r2SCAN predicts that a chlorine–scandium defect pair (ClO–ScZr) in baddeleyite (ZrO2) has a transition level above valence band (+2/0) of 0.15 eV and a transition level above valence band (0/-1) of 4.18 eV.

HSE06 predicts that a germanium–lithium defect pair (GeAl–LiAl) in w-AlN (remark: at or just beyond a band edge in HSE06) has a transition level above valence band (-1/-3) of 5.65 eV and a transition level below conduction band (-1/-3) of -0.05 eV.

DD-RSH-CAM gives hydrogen in an interstitial position (H_i) in ordered Mg0.5Cd0.5Se in P3m1 a transition level above valence band (+1/-1) of 2.20 eV and a transition level below conduction band (+1/-1) of 0.89 eV.

HSE06 gives the phosphorus self-interstitial (P_i) in chalcopyrite ZnGeP2 in I-42d a transition level above valence band (+1/0) of 0.97 eV, a transition level below conduction band (+1/0) of 0.92 eV, a transition level above valence band (0/-1) of 1.02 eV and a transition level below conduction band (0/-1) of 0.87 eV.

r2SCAN with HSE06 band edges predicts that Na vacancy in NaPbB5O9 in P21/c (remark: further charges may be stable) has a transition level above valence band (0/-1) of 1.61 eV and a transition level below conduction band (0/-1) of 4.33 eV.

HSE06 predicts that a vacant cesium site (VCs) in Mg3Cs4H10 in Cmce (site 8f at 0 0.05 0.36) has a transition level above valence band (+1/-1) of 1.90 eV and a transition level below conduction band (+1/-1) of 2.37 eV.

HSE06 gives zirconium incorporated on the yttrium sublattice (ZrY) in Y2Te3 in R-3m (remark: further charges may be stable) a transition level above valence band (+1/0) of 1.19 eV and a transition level below conduction band (+1/0) of 0.32 eV.

HSE06 gives sulfur on the zinc site (SZn) in ZnSr2S3 in Pnma a transition level above valence band (+2/0) of 0.73 eV, a transition level below conduction band (+2/0) of 2.65 eV, a transition level above valence band (0/-2) of 1.58 eV and a transition level below conduction band (0/-2) of 1.80 eV.

DD-RSH-CAM predicts that the hafnium self-interstitial (Hf_i) in ordered Hf0.5Zr0.5O2 in P21 has a transition level above valence band (+4/+3) of 4.16 eV, a transition level below conduction band (+4/+3) of 2.57 eV, a transition level above valence band (+1/0) of 4.96 eV and a transition level below conduction band (+1/0) of 1.78 eV.

r2SCAN with HSE06 band edges gives the germanium self-interstitial (Ge_i) in zinc-blende Ge0.5Si0.5 a transition level above valence band (+2/0) of 0.41 eV and a transition level below conduction band (+2/0) of 0.69 eV.

r2SCAN with HSE06 band edges gives F on N's site in NH4CsF2 in Pnma (remark: further charges may be stable) a transition level above valence band (+2/0) of 4.30 eV and a transition level below conduction band (+2/0) of 3.42 eV.

r2SCAN with HSE06 band edges gives Te on Bi's site in Zr2Pt2GaBi in I-42d (remark: further charges may be stable) a transition level above valence band (+1/0) of 1.22 eV and a transition level below conduction band (+1/0) of 0.02 eV.

r2SCAN with HSE06 band edges predicts that beryllium incorporated on the boron sublattice (BeB) in Na2RbBO3 in Pmmn (remark: further charges may be stable) has a transition level above valence band (0/-1) of 2.22 eV and a transition level below conduction band (0/-1) of 2.63 eV.

DD-RSH-CAM predicts that niobium incorporated on the hafnium sublattice (NbHf) in ordered Hf0.5Ti0.5O2 in P2/c has a transition level above valence band (+1/0) of 3.63 eV and a transition level below conduction band (+1/0) of 2.16 eV.

r2SCAN with HSE06 band edges predicts that a vacant barium site (VBa) in BaTe2O6 in Cmcm (remark: further charges may be stable) has a transition level above valence band (-1/-2) of 1.03 eV and a transition level below conduction band (-1/-2) of 2.30 eV.

r2SCAN gives a phosphorus–vacancy defect pair (PSi–VSi) in 3C-SiC (remark: P_Si–v_Si(+1) can rearrange into a lower defect; P_Si–v_Si can rearrange into a lower defect) a transition level above valence band (+1/0) of 0.47 eV.

r2SCAN with HSE06 band edges gives zirconium incorporated on the scandium sublattice (ZrSc) in AlScO3 perovskite (remark: further charges may be stable) a transition level above valence band (+1/0) of 5.61 eV and a transition level below conduction band (+1/0) of 0.96 eV.

HSE06 predicts that nitrogen incorporated on the selenium sublattice (NSe) in CdCsAsSe3 in P21/c (site 4e at 0.34 0.65 0.63) has a transition level above valence band (+1/0) of 0.50 eV, a transition level below conduction band (+1/0) of 2.33 eV, a transition level above valence band (0/-1) of 1.33 eV and a transition level below conduction band (0/-1) of 1.50 eV.

HSE06 predicts that F on O's site in Na3SbO3 in I-43m has a transition level above valence band (+1/0) of 2.00 eV, a transition level below conduction band (+1/0) of 2.08 eV, a transition level above valence band (0/-1) of 2.89 eV and a transition level below conduction band (0/-1) of 1.20 eV.

DD-RSH-CAM gives interstitial Cr in ceria (CeO2) in Fm-3m a transition level above valence band (+5/+4) of 0.25 eV, a transition level below conduction band (+5/+4) of 4.69 eV, a transition level above valence band (+4/+3) of 1.36 eV, a transition level below conduction band (+4/+3) of 3.59 eV, a transition level above valence band (+3/+2) of 4.26 eV and a transition level below conduction band (+3/+2) of 0.69 eV.

r2SCAN+rVV10 with HSE06 band edges gives carbon incorporated on the arsenic sublattice (CAs) in Zn2Rb2AsP in P-6m2 a transition level above valence band (0/-1) of 0.14 eV and a transition level below conduction band (0/-1) of 1.04 eV.

HSE06 gives nitrogen incorporated on the oxygen sublattice (NO) in Ga2SrO4 in P21/c (site 4e at 0.45 0.14 0.47) a transition level above valence band (+3/+2) of 0.52 eV, a transition level below conduction band (+3/+2) of 4.05 eV, a transition level above valence band (+2/+1) of 1.42 eV, a transition level below conduction band (+2/+1) of 3.15 eV, a transition level above valence band (+1/0) of 2.22 eV and a transition level below conduction band (+1/0) of 2.35 eV.

r2SCAN+rVV10 with HSE06 band edges gives lanthanum incorporated on the strontium sublattice (LaSr) in Bi2SrO4 in C2/m (remark: further charges may be stable) a transition level above valence band (+1/0) of 3.70 eV and a transition level below conduction band (+1/0) of 0.03 eV.

HSE06 gives the oxygen self-interstitial (O_i) in rock-salt CaO in Fm-3m a transition level above valence band (+1/0) of 0.18 eV, a transition level below conduction band (+1/0) of 5.13 eV, a transition level above valence band (0/-2) of 3.61 eV and a transition level below conduction band (0/-2) of 1.71 eV.

DD-RSH-CAM gives lead incorporated on the bismuth sublattice (PbBi) in Bi2AgSe3Cl in P21/m (site 2e at 0.19 0.25 0.93) a transition level above valence band (0/-1) of 0.00 eV and a transition level below conduction band (0/-1) of 1.17 eV.

r2SCAN with HSE06 band edges predicts that B vacancy in CaGaO(BO3) in Ccc2 has a transition level above valence band (-1/-2) of 3.78 eV, a transition level below conduction band (-1/-2) of 2.07 eV, a transition level above valence band (-2/-3) of 4.39 eV and a transition level below conduction band (-2/-3) of 1.46 eV.

HSE06 predicts that nitrogen incorporated on the tellurium sublattice (NTe) in Al2Cu2Te3Se in C2 (site 4c at 0.25 0.74 0.76) has a transition level above valence band (0/-1) of 0.06 eV and a transition level below conduction band (0/-1) of 1.99 eV.

r2SCAN with HSE06 band edges predicts that interstitial Cu in rhombohedral BaTiO3 in R3m (remark: further charges may be stable) has a transition level above valence band (+3/+2) of 1.34 eV, a transition level below conduction band (+3/+2) of 2.62 eV and a transition level above valence band (+2/+1) of 2.59 eV.

DD-RSH-CAM gives Zn on W's site in Zn3WN4 in Pmn21 a transition level above valence band (+3/+2) of 0.37 eV, a transition level below conduction band (+3/+2) of 3.84 eV, a transition level above valence band (+2/+1) of 1.62 eV, a transition level below conduction band (+2/+1) of 2.59 eV, a transition level above valence band (-2/-3) of 2.49 eV and a transition level below conduction band (-2/-3) of 1.72 eV.

r2SCAN with HSE06 band edges gives lithium incorporated on the zinc sublattice (LiZn) in ordered ZnSe0.875S0.125 in F-43m (site 16e at 0.62 0.62 0.62) a transition level above valence band (0/-1) of 0.12 eV and a transition level below conduction band (0/-1) of 2.35 eV.

DD-RSH-CAM gives a vacant nitrogen site (VN) in Ga7BN8 in Cm (site 4b at 0.08 0.28 0.53) (remark: further charges may be stable) a transition level above valence band (+2/+1) of 0.75 eV and a transition level below conduction band (+2/+1) of 3.10 eV.

HSE06 predicts that Al on Te's site in AuAlTe2 in P42/m (remark: further charges may be stable; From another starting structure this defect rearranged the whole cell, so a lower form exists, its energies are upper limits, and its levels may be wrong) has a transition level above valence band (+3/+1) of 0.15 eV, a transition level below conduction band (+3/+1) of 2.27 eV, a transition level above valence band (+1/-1) of 1.17 eV, a transition level below conduction band (+1/-1) of 1.25 eV, a transition level above valence band (-1/-2) of 2.30 eV and a transition level below conduction band (-1/-2) of 0.12 eV.